compound & symmetry & theory & Fr$_{3}$Bi–Fr$_{3}$Sb mixing energy (Fm$\bar{3}$m endmembers as reference) [meV/atom] \\
\hline
Fr$_{9}$BiSb$_{2}$ (francium bismuth antimonide) & Immm, #71 & DFT-HSE06 & 0.272 \\